Calculated properties

We ran r2SCAN meta-GGA on Ti6RuSi11 (P1) (middle impurity pair) and found that its minimum distance between the two ruthenium atoms is 2.893 Å.